Simulation summary

crystal	space group	system	theory	remark	result
Al2Sc3N5	C2/m	neutral N monovacancy (V_N) (next to 1 Al and 5 Sc), 30-atom cell, μ_i = μ_i(pure element)	DFT (PBEsol)	-	formation energy E_f 3.83 eV
Nb3VO8	Immm	-	r2SCAN meta-GGA	-	total magnetic moment per atom 0.33 Bohr magnetons per atom
TaB(001)	Fm-3m	d_slab = 9.2 Å	PET-OMat-S (machine-learned potential)	-	surface energy 2.06 J/m²
Ru2PbSrO6	I-42m	-	DFT (PBEsol)	doubtful: the cell and its end members may not have kept one structure	SrRuO3–PbRuO3 mixing energy (I4/mcm endmembers as reference) 0.534 meV/atom
AlNaGe(100)	P4/nmm	d_slab = 8.3 Å	DFT (PBEsol)	-	surface energy 0.64 J/m²
CSi2(100)	Imma	d_slab = 7.7 Å	DFT (PBE)	doubtful: it includes the strain energy of another functional's geometry	surface energy 1.07 J/m²
GeSi3	Pmn2_1	neutral Ge monovacancy (V_Ge), 32 atoms/cell	DFT (PBEsol)	-	calculated occupied-unoccupied gap 0.000 eV
AlGa2As3(11-20)	P3m1	d_slab = 4.1 Å	DFT (PBE)	-	EA 3.64 eV
V2ZrH4	I4_1/a	-	r2SCAN meta-GGA	-	DOS near E_F (about ±0.4 eV) 0.461 states/eV per atom
Cu2Sb	-	(100) film, about 8 Å thick	DFT (PBE)	-	vacuum work function 4.66 eV
MgS	-	(001) thin film, thickness ~10 Å, Sn replacing the outermost Mg atoms	HSE06@PBE	-	calculated E_gap 1.31 eV
BiSrO2Br(100)	Cmcm	d_slab = 8.8 Å	MACE-MPA-0 (machine-learned potential)	-	surface energy 0.91 J/m²
WSiO4	I-4m2	Al substituting for W, 1 in 4	DFT (PBEsol)	-	net magnetic moment of the simulation cell (spin only) 1 μ_B; maximum local spin moment 0.634 μ_B
Sn2Si3Ge5	Cm	neutral Sn monovacancy (V_Sn), 30-atom cell, μ_i = μ_i(pure element)	r2SCAN meta-GGA	doubtful	formation energy E_f 2.69 eV
CuCoHf2Ge2(11-20)	R3m	d_slab = 8.2 Å	HSE06 hybrid DFT	doubtful: the step to a band edge, which was taken from another method's bands, may not hold here	calculated direct gap E_g,dir 0.378 eV
TiZrSe2Te2	Pm	isolated sheet, 1L	DFT-LDA	doubtful	DOS near E_F (about ±0.2 eV) 0.298 states/eV per atom